linear response in r²SCAN gives the titanium niobium gallium hydride Ti2NbGaH (space group P4/mmm) (spin-orbit: if heavy) an electron-phonon coupling λ in r2SCAN, with any correction for spin-orbit coupling of 1.29.
linear response in r²SCAN predicts that the Ni-Zn-In compound Ni2ZnIn (space group Fm-3m) (spin-orbit: if heavy) has an electron-phonon coupling λ in r2SCAN, with any correction for spin-orbit coupling of 0.38.
linear response in r²SCAN gives Mo4TcSiB2 (space group I4/mcm) (spin-orbit: if heavy) an electron-phonon coupling λ in r2SCAN, with any correction for spin-orbit coupling of 1.08.
linear response in r²SCAN gives the Mg-Ti-Zn compound Mg2Ti6Zn (space group I4/mmm) (spin-orbit: if heavy) an electron-phonon coupling λ in r2SCAN, with any correction for spin-orbit coupling of 0.61.
linear response in r²SCAN gives Ni2CdIn (space group Fm-3m) (spin-orbit: if heavy) an electron-phonon coupling λ in r2SCAN, with any correction for spin-orbit coupling of 0.27.
linear response in r²SCAN predicts that Ba2Ni2Cu (space group Cmce) has an electron-phonon coupling λ in r2SCAN, with any correction for spin-orbit coupling of 0.42.
linear response in r²SCAN gives La2Y (space group Cmcm) (spin-orbit: if heavy) (remark: relaxed again to a volume 8% larger than its try's) an electron-phonon coupling λ in r2SCAN, with any correction for spin-orbit coupling of 1.25.
linear response in r²SCAN predicts that C40 VSi2 (spin-orbit: if heavy) has an electron-phonon coupling λ in r2SCAN, with any correction for spin-orbit coupling of 0.40.